Simulation summary

## Cu (No. 225), Ni substituting for Cu at the unstable stacking fault for 1/2[1$\bar{1}$0] slip on (110)
r²SCAN results
Q$_{Bader}$(Ni), site nearest the fault plane: -0.10 e
nearest-neighbour distance of Ni at the site closest to the fault plane: 2.313 angstrom
Bader charge on Ni in the bulk-like region far from the fault: -0.08 e
nearest-neighbor distance of Ni far from the fault: 2.516 angstrom
V$_{rel}$ (far from the fault): -1.3 Å^3

## bare, unpassivated (110) NiAl, surface Ni atom (bonded to 6 Al and 4 Ni, and to O of the adsorbate; 0.1 Å below the adsorbate-free surface's top heavy atom) beside reacted acetic acid (split into C2H3O (on Al and Ni) and OH (on Al and Ni)), coverage 1.08 per nm²
r2SCAN on r2SCAN+rVV10 geometries results
remark: other products may be lower
Bader atomic charge q(Ni) in the electronic ground state: -1.31 e
Bader charge of Ni with the core hole (hole charge included): -0.57 e

## clean NiSi(010) (Pnma setting, b the shortest axis), surface Ni atom (bonded to 5 Si, and to Ga of the adsorbate; 0.1 Å below the adsorbate-free surface's top heavy atom) beside intact adsorbed GaMe3, coverage 0.89 per nm²
r2SCAN on r2SCAN+rVV10 geometries results
remark: the thin slab distorts; the surface is metastable, as it has a lower form; at best metastable, as a reacted form is lower
Bader atomic charge q(Ni) in the electronic ground state: -0.39 e
Bader charge of Ni with the core hole (hole charge included): -0.02 e

## an extra Ni atom in amorphous Ni50Zr50, relaxed from the largest voids, mean over sites
r²SCAN results
remark: a learned potential made the glass
electrons lost by Ni at the lowest-barrier hop's transition state (Bader analysis): -1.06 e
atoms-in-molecules (AIM) volume of Ni at the saddle of the easiest diffusion jump: 16.5 Å^3
magnetic moment of Ni at the saddle point of the lowest-barrier hop: 0.0 μ_B
minimum Ni–neighbour separation at the saddle point of the most facile hop: 2.35 angstrom

## Co (No. 194), decohesion at a (0001) layer of nickel atoms substituting for cobalt, 4.78 Ni per nm² or 1 per 4 primitive cells of the plane, neutral cell, cut between atomic planes 1.98 Å apart, with Ni in the crystal before cleaving
PBEsol results
Bader charge on Ni: -0.14 e
minimum Ni-Co distance: 2.442 angstrom
Ni magnetic moment: 0.75 μ_B
out-of-plane expansion at the sheet: 0.01 angstrom

## TiSi2 (Fddd), Ni on Ti's site at the stacking fault on (001), with a shift of 1/4[110], axes b < a < c
r²SCAN results
Q$_{Bader}$(Ni), site nearest the fault plane: -0.14 e
nearest-neighbour distance of Ni at the site closest to the fault plane: 2.502 angstrom
Bader charge on Ni in the bulk-like region far from the fault: -0.14 e
nearest-neighbor distance of Ni far from the fault: 2.486 angstrom
V$_{rel}$ (far from the fault): -5.2 Å^3

## Al (No. 225), decohesion at a (111) layer of nickel atoms substituting for aluminum, 3.63 Ni per nm² or 1 per 4 primitive cells of the plane, neutral cell, cut between atomic planes 2.30 Å apart, with Ni on the relaxed surface after cleaving
r²SCAN results
Bader charge on Ni: -1.47 e
minimum Ni-Al distance: 2.475 angstrom
height h_Ni above the highest host surface atom: -0.37 angstrom

## single Ni atom on freestanding GaS monolayer with one S vacancy in the top S layer, where it lands from above
r2SCAN+rVV10 results
Bader charge of Ni: -0.23 e
Hirshfeld magnetic moment of Ni: 0.00 μ_B
total spin moment of the cell: 0 μ_B
shortest Ni-Ga distance: 2.31 angstrom